Simulation summary

* Na2Sn4O9 [P-3c1], element: Na: r2SCAN+rVV10, harmonic square root of the one-axis MSD of sodium atoms at 298 K calculated with the r²SCAN functional 0.088 Å